Simulation summary

| compound | system | method | calculated lowest direct bandgap [eV] |
|---|---|---|---|
| alpha-magnesium antimonide | (0001)-plane biaxial strain: -1.5% | HSEsol | 1.973 |